We ran MGGAC on RbKZnTe [F-43m] (on the lattice of RbKHgTe) (remark: doubtful) and found that its average electron effective mass is 0.46 mₑ.
When rutile MnO₂ (biaxially strained by +0.75% in the (001) plane) is calculated with PBEsol+DMFT, the largest local d moment surviving at long times in the paramagnet is 2.895 Bohr magnetons and the max. d-shell μ_inst is 3.102 Bohr magnetons.
We ran GGA-PBEsol on AuCu₂In [P4/mmm] and found that its C13 is 125.8 GPa, its C33 is 147.8 GPa, its C44 is 60.29 GPa, its VRH Poisson's ratio is 0.375, its polycrystalline longitudinal sound velocity is 3.941 km s⁻¹ and its isotropic aggregate VS is 1.762 km s⁻¹.
When Mg₂O₄Sn [Cmc2₁] is calculated with revTPSS, the theoretical smallest direct gap is 2.900 eV.
We ran r²SCAN on VMnIr2 [P4/mmm] (remark: doubtful) and found that its heat of formation is -0.51 eV per atom.
We ran GGA-PBEsol on Ag₂HgSe₃SiTe [Cm] (biaxially strained by -1.5% in the (010) plane) (remark: doubtful: the gap is so narrow that the bands may be crossed or inverted) and found that its theoretical smallest direct gap is 0.146 eV.
We ran PBEsol+DMFT on TiCr2AlC2 [P63/mmc] and found that its largest local d moment surviving at long times in the paramagnet is 0.563 Bohr magnetons, its max. d-shell μ_inst is 1.983 Bohr magnetons and its quasiparticle mass renormalization is 1.533.
When Cd₄OS₃ [Pmn2₁] is calculated with r²SCAN, the average electron effective mass is 0.14 mₑ.
When Al₂In₃PSb₄ [C2] (biaxially strained by +3% in the (001) plane) is calculated with r2SCAN50, the theoretical energy gap is 2.68 eV.
When InO₆SbSc₂ [R3] (keeping the Sc₂BiSbO₆ lattice) is calculated with LAK, the theoretical smallest direct gap is 2.481 eV.
When AsNiTa₂ [P2₁/m] is calculated with MACE-MPA-0 (machine-learned potential), the average volume per atom is 15.2 Å3/atom.
We ran r2SCAN+rVV10 on Rb₃TaTe₄ [I-43m] (biaxially strained by +3.6% in the (001) plane) and found that its average electron effective mass is 0.83 mₑ.
When Ga₂Ir₂La [P4/nmm] is calculated with HSE06, the heat of formation is -0.86 eV per atom.
We ran rSCAN on PtAg [R-3m] and found that its theoretical energy gap is 0.00 eV.
We ran GGA-PBEsol on Na2AgTlF6 [R3] (-3% biaxial strain in the (11-20) plane, other dimensions held) (remark: doubtful) and found that its reciprocal of the direction-averaged inverse hole effective mass is 6.625 mₑ.
We ran r2SCAN+SOC on LaAg5 [F-43m] and found that its DOS within ~0.2 eV of EF is 0.533 states/eV per atom.